Q: What does r2SCAN give for CaPtSi₃ (100) (space group #107) (remark: on (100), with the saddle 0.41 eV below the gas)?
A: The barrier to splitting gaseous H2S in r2SCAN is 0.00 eV.